DFT results

wurtzite Al0.75Sc0.25N with Hf on 6.25% of the cation sites and compensating vacancies on 2.08% of the cation sites, stress-free, one quasi-random Al32Sc12Hf3N48 cell, lowest unconstrained path found for polarization reversal in 48 formula units
functional: r2SCAN+rVV10
remark: not checked against measurements
activation barrier for ferroelectric switching: 52.9 meV per formula unit

Mg-doped polar orthorhombic HfO₂ (Pca2₁) with Mg on 6.25% of cation sites and charge-compensating vacancies on 3.12% of O sites, σ = 0, Hf₃₀Mg₂O₆₂ SQS (one configuration), lowest path found for P reversal of 32 f.u., no constraint on the path
functional: r2SCAN+rVV10
remark: not checked against measurements
activation barrier for ferroelectric switching: 38.2 meV per formula unit

wurtzite-type ZnO with magnesium substituted on 16.7% of the cation sites, (0001) epitaxial film, +3% biaxial strain, alloy modeled by one Zn₄₀Mg₈O₄₈ SQS, polarization reversal of 48 formula units along the lowest path found without constraints
functional: r²SCAN
remark: not checked against measurements
activation barrier for ferroelectric switching: 46.1 meV per formula unit

polar orthorhombic (space group No. 29) HfO₂ with Sn on 6.25% of cation sites and uncompensated V_O on 1.56% of the O sublattice, σ = 0, one Hf₃₀Sn₂O₆₃ SQS supercell, coherent polarization reversal with polar/spacer layer exchange
functional: GGA-PBEsol
remark: not checked against measurements
activation barrier for ferroelectric switching: 78.5 meV per formula unit
ΔE between final and initial polarization states, E_final − E_initial, with dopants kept on their original sites: 18.9 meV per formula unit
½ΔP on switching, c-axis component: 50.9 μC cm⁻²

polar orthorhombic (Pca21) ZrO2 with Y on 12.5% of the cation sites and compensating vacancies on 3.12% of the O sites, with the dopants filling adjacent cation planes in turn, normal to the polar phase's b axis, stress-free, Zr28Y4O62 cell, uniform polarization reversal through the tetragonal structure
functional: LDA
remark: not checked against measurements; the polar phase is strongly distorted; includes an atom's hop to another site
activation barrier for ferroelectric switching: 3.6 meV per formula unit
ΔE between final and initial polarization states, E_final − E_initial, with dopants kept on their original sites: 0.0 meV per formula unit

wurtzite-type AlN with chromium substituted on 25% of the cation sites, σ = 0, Al₃₆Cr₁₂N₄₈ SQS (one configuration), lowest path found for P reversal of 48 f.u., no constraint on the path
functional: HSE06 on r2SCAN+rVV10 geometries
remark: not checked against measurements; a structure has almost no gap, so the k-mesh may be too coarse; an electronic state is unsure
activation barrier for ferroelectric switching: 74.9 meV per formula unit

Sc-doped polar orthorhombic ZrO₂ (Pca2₁) with Sc on 12.5% of cation sites and charge-compensating vacancies on 3.12% of O sites, σ = 0, Zr₂₈Sc₄O₆₂ SQS (one configuration), homogeneous P reversal through Pbcm, O anions traversing the metal planes
functional: r2SCAN+rVV10
remark: not checked against measurements; the polar phase is strongly distorted
activation barrier for ferroelectric switching: 166.3 meV per formula unit
ΔE between final and initial polarization states, E_final − E_initial, with dopants kept on their original sites: 12.8 meV per formula unit
½ΔP on switching, c-axis component: 75.2 μC cm⁻²

Bi-doped polar orthorhombic HfO₂ (Pca2₁) with Bi on 6.25% of cation sites and charge-compensating vacancies on 1.56% of O sites, σ = 0, Hf₃₀Bi₂O₆₃ SQS (one configuration), homogeneous P reversal through Pbcm, O anions traversing the metal planes
functional: GGA-PBEsol
remark: not checked against measurements
activation barrier for ferroelectric switching: 158.5 meV per formula unit
ΔE between final and initial polarization states, E_final − E_initial, with dopants kept on their original sites: 1.7 meV per formula unit
½ΔP on switching, c-axis component: 67.4 μC cm⁻²

Ca-doped polar orthorhombic ZrO₂ (Pca2₁) with Ca on 3.12% of cation sites and charge-compensating vacancies on 1.56% of O sites, -1% biaxially strained (001) film, disorder represented by a single Zr₃₁CaO₆₃ SQS, concerted polarization flip via Pbcm as the oxygens pass between cations from one side of their plane to the other
functional: HSE06 on r2SCAN+rVV10 geometries
remark: not checked against measurements
activation barrier for ferroelectric switching: 160.6 meV per formula unit

Ca-doped polar orthorhombic Hf₀.₅Zr₀.₅O₂ (Pca2₁) with Ca on 3.12% of cation sites and charge-compensating vacancies on 1.56% of O sites, 0% biaxially strained (111) film, disorder represented by a single Zr₁₆Hf₁₅CaO₆₃ SQS, concerted polarization flip via Pbcm as the oxygens pass between cations from one side of their plane to the other
functional: r2SCAN+rVV10
remark: not checked against measurements
activation barrier for ferroelectric switching: 151.6 meV per formula unit
ΔE between final and initial polarization states, E_final − E_initial, with dopants kept on their original sites: 0.8 meV per formula unit
½ΔP on switching, c-axis component: 66.0 μC cm⁻²
projection of the spontaneous electric polarisation onto the film normal: 38.5 μC cm⁻²

polar orthorhombic (Pca21) Hf0.5Zr0.5O2 with Sc on 6.25% of the cation sites and Ta on 6.25% of the cation sites, stress-free, one quasi-random Hf14Zr14Sc2Ta2O64 cell, lowest unconstrained path found for polarization reversal in 32 formula units
functional: LDA
remark: not checked against measurements
activation barrier for ferroelectric switching: 53.1 meV per formula unit

wurtzite-type Al₀.₇₅Sc₀.₂₅N with gallium substituted on 16.7% of the cation sites, film orientation (0001), biaxial strain -2%, one Al₂₈Sc₁₂Ga₈N₄₈ SQS, switching path: uniform, via layered hexagonal
functional: GGA-PBEsol
remark: not checked against measurements
activation barrier for ferroelectric switching: 443.4 meV per formula unit
ΔE between final and initial polarization states, E_final − E_initial, with dopants kept on their original sites: 3.9 meV per formula unit